DFT results

Q: What does r²SCAN give for tetragonal perovskite KCrF3?
A: The mass per unit volume is 3.37 g/cm^3, the energy relative to competing phases is 68 meV atom⁻¹ and the cohesive energy (E_coh) is 4.27 eV/atom.

Task: estimate the r2SCAN+rVV10 result for CsMn2AsTe [I4mm].
Answer: mass per unit volume 5.16 g/cm^3, energy relative to competing phases -15 meV atom⁻¹ and cohesive energy (E_coh) 3.45 eV/atom

Q: What does r²SCAN give for CsGdO2 [P63/mmc]?
A: The E_form is -2.81 eV/atom.

Q: What does r2SCAN+rVV10 give for LiBeN [No. 160]?
A: The mass per unit volume is 2.06 g/cm^3 and the cohesive energy (E_coh) is 4.42 eV/atom.

Task: estimate the r²SCAN result for ThPdPt2 [No. 63].
Answer: net magnetization 0.00 μ_B/atom

Q: What does r2SCAN+rVV10 give for HgB2O3F [No. 147]?
A: The cell volume per atom is 12.4 Å^3/atom.

Q: What does r²SCAN give for CeRhSi2 [No. 63]?
A: The cell volume per atom is 18.5 Å^3/atom.

Q: What does r²SCAN give for MnRh3Si2 [No. 11]?
A: The net magnetization is 0.00 μ_B/atom.